Computed values

## zinc germanium nitride (ZnGeN$_{2}$) (R3m), (11$\bar{2}$0) surface, d$_{slab}$ = 4.8 Å
PBEsol results
ionisation energy: 5.66 eV

## bismuth scandate (BiScO$_{3}$) (R3c)
r2SCAN results
computed electronic band gap: 3.55 eV